formula  space group  system  functional  remark  result
bilayer of H-WSTe (S-W-Te from the bottom) on H-WSTe (Te-W-S from the bottom) with its upper layer shifted 5/6 of the cell's long diagonal from AbA AcA stacking  -  sites lettered from the bottom, anions in capitals, AbA BaB is at 1/3  r2SCAN+rVV10  not checked against measurements  energy difference ΔE with respect to the AbA BaB stacking order 47.15 meV per unit cell; interlayer spacing d (between the facing atomic planes) 3.402 Å
clean Ru(0001) surface  -  band of the rock of CH3 bonded to C (the 3rd highest in wavenumber of 4 such; 2 modes per cell) at the reacting site before the step ZnEt* → Zn* + Et* (earlier: ZnEt2 dissociates at its bond to Et), cell area 1.0 nm²  rev-vdW-DF2  not checked against measurements  I_IR per cell (E ⊥ surface) 0.0 km/mol
Sb_6 adsorbed on TMS-functionalized α-cristobalite SiO2(101) (2.4 O-TMS and 2.4 OH groups per nm²)  -  lowest total energy among the structures sampled, no cluster-surface reaction  GGA-PBEsol  the same calculation in r2SCAN+rVV10 missed its lab check; may include a change of the surface itself  average binding energy per atom of the supported cluster, free-atom reference (positive = bound) 2.60 eV; splitting energy into 4-atom + 2-atom adsorbed clusters 1.42 eV; splitting energy into 3-atom + 3-atom adsorbed clusters 3.13 eV
near-interface Ga dangling bond backed by three N, SiO2 on the polar faces of GaN  -  0.7 Å into the GaN from interface 1, the Ga face, (0001), of GaN against SiO2, total charge 0, reaction: Ga-Cl + H2O → Ga-OH + HCl  HISS  one path at one site in one model; not checked against measurements  E_a (forward) 2.02 eV; E_a,rev 0.33 eV; energy of the final state relative to the initial state 1.69 eV
amorphous Ga-Zn mixed oxide with a molar Ga-to-Zn ratio of 2:1  -  Ga atom (bonded to 4 O; 3.39 Å from the defect) at interstitial H (charge -1; as a hydroxyl; nearest metals Ga at 2.4 Å, Ga at 2.5 Å, Ga at 2.6 Å, Ga at 2.8 Å and Zn at 3.0 Å)  r²SCAN  such values missed their lab check; a learned potential made the glass; metals trap two of the electrons; includes a lasting rearrangement of the glass  quadrupole interaction constant C_Q of the ⁷¹Ga nucleus 11.8 MHz; asymmetry parameter of the nuclear quadrupole interaction 0.58
hydroxylated monoclinic ZrO2(-111), with 4.5 bridging OH per nm²  -  C atom (bonded to N and 2 C; C-N 1.35 Å, C-C 1.40 to 1.41 Å) of intact adsorbed benzotriazole, coverage 0.75 per nm²  HSE06 ΔSCF on r2SCAN+rVV10 geometries  its lab check passed, but had no case like this; at best metastable, as a reacted form is lower; a bond of the surface opens  C 1s core-level binding energy (CLBE, from the surface's pre-adsorption vacuum level, aligned to one measured peak) 291.03 eV
the reaction cyclo[CH(O)CHCH2CH2CHCH]* → chd* + O* on Ir(100)  -  chd: 1,3-cyclohexadiene  r2SCAN+rVV10//rev-vdW-DF2  the same calculation in rev-vdW-DF2 missed its lab check  activation energy from the adsorbed reactant 1.03 eV
aluminum nitride (AlN)  P63mc, #186  ordered alloy formed by replacing 1 out of every 2 Al atoms with B, wurtzite-derived AlBN2 supercell, neutral, Cm, B in whole (0001) planes, under (10-10)[-12-10] shear, other stress components fully relaxed  r²SCAN  the cell distorts with no load, and only one orientation of that was followed; B has broken a bond, so the cell is no longer wurtzite  Cauchy shear stress τ under 15.8% shear deformation 7.57 GPa; Cauchy shear stress τ under 17.5% shear deformation 7.28 GPa
V_O + F near the interface of m-HfO2(001) on amorphous SiO2  -  m-HfO2 side of interface 1, defect-interface separation 2.5 Å  r²SCAN  one site in one model; shallow levels aren't counted  stable charge across the gap of monoclinic HfO2 1 e
amorphous In-Zn mixed oxide with a molar In-to-Zn ratio of 1:2  -  Zn atom (neighbours O at 1.95, 1.98 and 1.99 Å; H at 1.67 Å; nearest metal Zn at 3.00 Å; 1.67 Å from the defect) at an O vacancy holding one H (charge +1; as H on metal; the missing O was bonded to 1 In and 3 Zn; nearest metals Zn at 1.9 Å, Zn at 2.0 Å, In at 2.3 Å, Zn at 2.6 Å and Zn at 3.4 Å)  r²SCAN  such values missed their lab check; a learned potential made the glass  QCC C_Q for Zn-67 -7.6 MHz; asymmetry parameter of the nuclear quadrupole interaction 0.49
niobium phosphide (NbP)  I41md, #109  unsupported nanowire of diameter 1.71 nm with its axis along [100], made, 48 atoms per unit cell, composition Nb24P24, T = 300 K, transport along the wire axis, projected onto atomic spheres  r²SCAN  magnetic here, unlike the bulk, perhaps spuriously  G_undercoordinated/G_total (ballistic) 67.0 %
O-vacancy defect close to the HfO2-on-InP(001) interface (InP termination: In)  -  1.2 Å into the amorphous HfO2 from interface 1, the upper cation-terminated (001) face of InP against HfO2, at a site bonded to 2 Hf + 1 In  HISS  one site in one model; a nearby site is lower; a lower state of another sort isn't counted; a lower structure may be missing; the same calculation in HSE06 missed its lab check  ε(+2/0) − E_VBM, InP 1.30 eV
aqueous cleavage of the Si-O bond of Si(C(CH3)3)(OH)2-OSiH3 (a cluster model of a low-k film or a silane's monolayer) by HF  -  microsolvated by 3 extra waters, 1 mol/L etchant, associative route  ωB97M-V/SMD//B3LYP-D4  this method missed its lab check; in ωB97M-V/SMD it lies below a neighboring minimum, so is no barrier from that side  relative Gibbs energy of TS2 (hydrogen transfer, 25 °C, separated reactants as zero) 62.8 kJ mol⁻¹; ΔG‡ for Si-O bond cleavage via TS3 measured from the separated reactants at 25 °C 54.4 kJ mol⁻¹
interstitial Cs atom in porous organosilicate glass (SiCOH) with two methyls per three Si atoms  -  Fermi energy at midgap  PBEsol on r2SCAN geometries  not checked against measurements; the glass is a bond-switching model  minimum-energy charge state q 1 e
amorphous HfO2 on amorphous In3GaZn2O8  -  Zn atom (bonded to 3 O at 1.85 to 1.94 Å; 2.1 Å from the defect's centre; 1.5 Å into the amorphous In3GaZn2O8 from the interface) at an O vacancy (charge +2; 0.5 Å into the amorphous In3GaZn2O8 from the interface) in a stack  r2SCAN ΔSCF on HSE06 geometries  atoms' shifts narrowly missed their lab check; one small model of the interface; includes a wider rearrangement of the stack  Zn 2p core-electron binding energy shift (ΔCEBE), zeroed at the interior average of the amorphous In3GaZn2O8 film without the defect 1.20 eV
CH3CH2I* → C2H5* + I* on Mo(110) with 5.3 × 10¹⁴ I atoms/cm² present beforehand  -  surface cell area 1.12 nm²  optB88-vdW//rev-vdW-DF2  the same calculation in rev-vdW-DF2 missed its lab check on clean surfaces' barriers; the layer rearranges into a higher form than its reference, and a lower one may exist  reverse E_a relative to isolated adsorbed products 1.47 eV